Calculated properties

r²SCAN predicts that Pd₅P (C2/m) has a unscreened plasma energy of free electrons of 4.44 eV, a least unscreened plasma energy over polarisations of 4.23 eV, a plasmonic quality −ε1/ε2 at 633 nm of 0.42, a sunlight absorbed by an opaque piece of 38 %, a daylight through a 10 nm film of 29 % and a width of hyperbolic range of 0.00 eV.

r²SCAN predicts that Rh₅CoTa₆ (Immm) has a site moments (Co) of 1.19 μB.

r²SCAN+rVV10 shifted to the HSE06 gap predicts that C6H9NO7S (P-1) has a refractive index at long wavelengths of 1.68, an electronic permittivity of 2.83, a refractive index at 589 nm of 1.72, a birefringence at long wavelengths of 0.297, a birefringence at 589 nm of 0.344 and a Abbe number of 22.

HSE predicts that NiTl₂Cl₃F (Immm) has a calculated band gap of 3.39 eV.

r²SCAN gives Sn₂Cu₂Y (C2/m) a mean Bader basin volume (Y) of 17.5 Å³, a mean Bader basin volume (Cu) of 16.1 Å³ and a mean Bader basin volume (Sn) of 25.9 Å³.

r²SCAN predicts that Al₄InCu₁₅ (P4/mmm) has an interband ε2 (3 eV) of 12 and an interband ε2 (5 eV) of 6.5.

r²SCAN gives SnPtHoLi (F4̄3m) an electrons per atom (filled shells, Ho 5d) of 2.4, a band centre from the valence band top (filled shells, Ho 5d) of -2.56 eV, an electrons per atom (filled shells, Pt 5d) of 9.0, a band centre from the valence band top (filled shells, Pt 5d) of -3.60 eV, an electrons per atom (filled shells, Sn 5s) of 1.3 and a band centre from the valence band top (filled shells, Sn 5s) of -8.06 eV.

r²SCAN predicts that ZrFe2B2 (I4/mmm) has a mean Bader basin volume (Zr) of 11.7 Å³, a mean Bader basin volume (Fe) of 10.7 Å³ and a mean Bader basin volume (B) of 10.1 Å³.

r²SCAN+rVV10 gives HfSnO3 (R-3) an electrons per atom (filled shells, Hf 5d) of 1.7, a band centre from the valence band top (filled shells, Hf 5d) of -4.78 eV, an electrons per atom (filled shells, Sn 5s) of 1.6, a band centre from the valence band top (filled shells, Sn 5s) of -4.55 eV, an electrons per atom (filled shells, Sn 5p) of 1.1 and a band centre from the valence band top (filled shells, Sn 5p) of -3.57 eV.

r²SCAN+rVV10 predicts that Cd₂BaSb₂ (P3̄m1) has a mean Bader charge (Ba) of 1.31 e, a mean Bader charge (Cd) of 0.34 e and a mean Bader charge (Sb) of -1.00 e.

r²SCAN predicts that ZnRuNiNb (I4̄m2) has a colour CIELAB (L*) of 82, a colour CIELAB (a*) of -1, a colour CIELAB (b*) of 3 and a colour CIELAB (C*) of 4.

r²SCAN predicts that Sr2RhPdGa4 (Amm2) has an interband ε2 (0.5 eV) of 65, an interband ε2 (0.75 eV) of 40, an interband ε2 (1 eV) of 32, an interband ε2 (1.25 eV) of 25, an interband ε2 (1.5 eV) of 20 and an interband ε2 (2 eV) of 9.3.

r²SCAN predicts that NiRu4Ga5 (P4/mmm) has an electrons per atom (filled shells, Ni 3d) of 8.9, a band centre from the Fermi level (filled shells, Ni 3d) of -2.04 eV, an electrons per atom (filled shells, Ru 4d) of 7.5, a band centre from the Fermi level (filled shells, Ru 4d) of -2.11 eV, an electrons per atom (filled shells, Ga 4s) of 1.0 and a band centre from the Fermi level (filled shells, Ga 4s) of -7.58 eV.

HSE gives LaFeWO6 (Pc) a calculated least direct gap of 3.28 eV and a calculated band gap with spin-orbit coupling of 3.21 eV.

r²SCAN predicts that YRb₃F₇ (Cm) has a formation energy of -3.24 eV per atom.

r²SCAN+rVV10 gives C₆H₅Ag₂BrO₅S (P2₁/c) a hole density of states mass of 4.1 m_e, an effective density of valence states at 300 K of 2.1e+20 per cm³ and a distance to the next valence band of 0.00 eV.